Simulation summary

Ge on Ga's site near the interface of amorphous SiO2 on amorphous InGaZnO4, 2.5 Å into the amorphous InGaZnO4 from interface 1 / HISS (remark: one site in one model; shallow levels aren't counted) / stable charge across the gap of amorphous InGaZnO4 1 e